Calculated properties

When tetragonal Cu2OSe [I-42d] is calculated with GGA-PBEsol, the near-Fermi-level density of states (DOS, window half-width ≈ 0.2 eV) is 0.876 states/eV per atom.
When rhombohedral Zr3Mg2 [R-3m] (using the Ti3Mg2 cell parameters) is calculated with r²SCAN, the near-Fermi-level density of states (DOS, window half-width ≈ 0.2 eV) is 1.057 states/eV per atom.
When trigonal ordered W0.5Mo0.5N [P3m1] is calculated with HISS+SOC, the near-Fermi-level density of states (DOS, window half-width ≈ 0.2 eV) is 0.409 states/eV per atom and the average vF is 3.936 10⁵ m/s.
When trigonal Ti6N [P-31m] is calculated with HSE, the near-Fermi-level density of states (DOS, window half-width ≈ 0.2 eV) is 0.438 states/eV per atom.
When TaS2 [R-3m] (-1.6% uniaxial strain along [1-100]) is calculated with r2SCAN+D3(BJ), the near-Fermi-level density of states (DOS, window half-width ≈ 0.2 eV) is 0.484 states/eV per atom, the average vF is 5.470 10⁵ m/s, the strain energy per atom is 2.576 meV atom⁻¹ and the uniaxial stress (+ tensile, − compressive) is -2.701 GPa.
We ran GGA-PBEsol on tetragonal Zr2SiSb3 [P-4m2] and found that its near-Fermi-level density of states (DOS, window half-width ≈ 0.2 eV) is 0.306 states/eV per atom, its G_Hill is 69.01 GPa, its VRH-averaged elastic modulus E is 169.9 GPa, its second-order elastic constant C11 is 181.4 GPa, its second-order elastic constant C12 is 72.85 GPa and its second-order elastic constant C13 is 55.75 GPa.
We ran GGA-PBEsol on Nb3Ru [Immm] and found that its near-Fermi-level density of states (DOS, window half-width ≈ 0.2 eV) is 0.608 states/eV per atom, its average vF is 5.221 10⁵ m/s, its Drude plasma energy ħω_p averaged over directions is 6.021 eV, its direction-averaged ρλ is 9.239 10⁻¹⁶ Ω m² and its relative total energy (P4/mmm phase taken as zero) is 20.05 meV atom⁻¹.
We ran AM05 on cubic CoNi7 [Fm-3m] and found that its near-Fermi-level density of states (DOS, window half-width ≈ 0.2 eV) is 1.539 states/eV per atom, its spin polarisation near the Fermi level is -81.08 % and its largest single-site spin moment (m_max) is 1.766 μB.
We ran AM05 on Sr2CuZn [R3m] and found that its near-Fermi-level density of states (DOS, window half-width ≈ 0.2 eV) is 0.566 states/eV per atom and its average vF is 5.813 10⁵ m/s.
When Li2IrIn [F-43m] is calculated with WC, the near-Fermi-level density of states (DOS, window half-width ≈ 0.2 eV) is 0.316 states/eV per atom and the average vF is 7.846 10⁵ m/s.
We ran rSCAN on hexagonal MoSiB4 [P6/mmm] and found that its near-Fermi-level density of states (DOS, window half-width ≈ 0.2 eV) is 0.476 states/eV per atom.
We ran r²SCAN on Mg3PtGa3Ge2 [P-62m] and found that its near-Fermi-level density of states (DOS, window half-width ≈ 0.2 eV) is 0.168 states/eV per atom.
We ran GGA-PBEsol on tetragonal Hf2Si [I4/mcm] (uniaxial ε_[110] = +2%, ε⊥ = 0) and found that its near-Fermi-level density of states (DOS, window half-width ≈ 0.2 eV) is 0.403 states/eV per atom, its strain energy per atom is 5.947 meV atom⁻¹ and its uniaxial stress (+ tensile, − compressive) is 5.149 GPa.
When cubic Rb2TaMnF6 [Fm-3m] is calculated with PBEsol+SOC, the near-Fermi-level density of states (DOS, window half-width ≈ 0.2 eV) is 0.332 states/eV per atom, the largest single-site spin moment (m_max) is 4.374 μB and the maximum absolute m_orb over all atomic sites is 0.314 μB.
We ran MS0 on monoclinic ordered HgS0.5Se0.25Te0.25 [Cm] (using the Pb4S2SeTe cell parameters) and found that its near-Fermi-level density of states (DOS, window half-width ≈ 0.2 eV) is 0.124 states/eV per atom.
We ran HISS on tetragonal MgSm2Y [P4mm] and found that its near-Fermi-level density of states (DOS, window half-width ≈ 0.2 eV) is 0.612 states/eV per atom, its spin polarisation near the Fermi level is 1.25 % and its largest single-site spin moment (m_max) is 6.363 μB.
We ran rVV10 on trigonal TaMoSe2Te2 [P3m1] (biaxially strained by -1.6% in the (0001) plane) and found that its near-Fermi-level density of states (DOS, window half-width ≈ 0.2 eV) is 0.540 states/eV per atom, its strain energy per atom is 6.602 meV atom⁻¹ and its mean in-plane stress (negative in compression) is -2.666 GPa.
When hexagonal YCo3B2 [P6/mmm] (P = 15 GPa) is calculated with r²SCAN, the near-Fermi-level density of states (DOS, window half-width ≈ 0.2 eV) is 0.484 states/eV per atom.
We ran r²SCAN on orthorhombic NbZrW [Imma] (using the NbVW cell parameters) and found that its near-Fermi-level density of states (DOS, window half-width ≈ 0.2 eV) is 0.715 states/eV per atom, its Drude plasma energy ħω_p averaged over directions is 4.678 eV and its direction-averaged ρλ is 11.27 10⁻¹⁶ Ω m².
When Sn2SiGe3 [P3m1] is calculated with optPBE-vdW, the near-Fermi-level density of states (DOS, window half-width ≈ 0.2 eV) is 0.071 states/eV per atom.
When tetragonal BaSr2Mg [P4mm] is calculated with GGA-PBEsol, the near-Fermi-level density of states (DOS, window half-width ≈ 0.2 eV) is 1.098 states/eV per atom, the average vF is 2.519 10⁵ m/s, the G_Hill is 8.58 GPa, the VRH-averaged elastic modulus E is 21.40 GPa, the second-order elastic constant C11 is 25.55 GPa and the second-order elastic constant C12 is 4.70 GPa.
When Hf2InN [R-3m] is calculated with GGA-PBEsol, the near-Fermi-level density of states (DOS, window half-width ≈ 0.2 eV) is 0.361 states/eV per atom, the average vF is 4.527 10⁵ m/s, the G_Hill is 84.70 GPa, the VRH-averaged elastic modulus E is 214.5 GPa, the second-order elastic constant C11 is 287.9 GPa and the second-order elastic constant C12 is 71.61 GPa.
We ran vdW-DF-cx on tetragonal LaAu2Si2 [I4/mmm] and found that its near-Fermi-level density of states (DOS, window half-width ≈ 0.2 eV) is 0.277 states/eV per atom.
We ran HSE on rhombohedral ordered CdS0.2Se0.4Te0.4 [R3m] and found that its near-Fermi-level density of states (DOS, window half-width ≈ 0.2 eV) is 0.117 states/eV per atom.
When trigonal CrTiWN3 [P3m1] is calculated with optB88-vdW, the near-Fermi-level density of states (DOS, window half-width ≈ 0.2 eV) is 0.457 states/eV per atom.
When tetragonal Pd2CuIn [P4/mmm] is calculated with vdW-DF-cx, the near-Fermi-level density of states (DOS, window half-width ≈ 0.2 eV) is 0.220 states/eV per atom and the average vF is 6.338 10⁵ m/s.
When tetragonal ordered Sr0.5Ca0.5CuSi [P4mm] is calculated with HSE, the near-Fermi-level density of states (DOS, window half-width ≈ 0.2 eV) is 0.383 states/eV per atom, the G_Hill is 36.07 GPa, the VRH-averaged elastic modulus E is 88.48 GPa, the second-order elastic constant C11 is 129.5 GPa, the second-order elastic constant C12 is 16.09 GPa and the second-order elastic constant C13 is 35.12 GPa.
When rhombohedral Al5N2P2Sb [R3m] is calculated with optB88-vdW (remark: doubtful), the near-Fermi-level density of states (DOS, window half-width ≈ 0.2 eV) is 0.220 states/eV per atom.
We ran vdW-DF-cx on Ir4Cu3 [R3] and found that its near-Fermi-level density of states (DOS, window half-width ≈ 0.2 eV) is 0.982 states/eV per atom.
When MnCoPtNi [Pmmm] (-1.5% biaxial strain in the (001) plane) is calculated with optB86b-vdW, the near-Fermi-level density of states (DOS, window half-width ≈ 0.2 eV) is 1.133 states/eV per atom, the average vF is 2.679 10⁵ m/s, the spin polarisation near the Fermi level is 35.36 %, the largest single-site spin moment (m_max) is 2.849 μB, the strain energy per atom is 5.967 meV atom⁻¹ and the mean in-plane stress (negative in compression) is -5.212 GPa.
We ran optB88-vdW on tetragonal ordered TiPdNiIn0.5Al0.5 [P-4m2] and found that its near-Fermi-level density of states (DOS, window half-width ≈ 0.2 eV) is 0.822 states/eV per atom.
When hexagonal IrB2 [P63/mmc] is calculated with r²SCAN, the near-Fermi-level density of states (DOS, window half-width ≈ 0.2 eV) is 0.356 states/eV per atom, the Drude plasma energy ħω_p averaged over directions is 6.061 eV, the basal-plane Drude plasma energy ħω_p is 5.129 eV, the unscreened plasma frequency along c is 7.589 eV, the direction-averaged ρλ is 8.669 10⁻¹⁶ Ω m² and the in-plane ρ0 × λ (⊥ c) is 12.17 10⁻¹⁶ Ω m².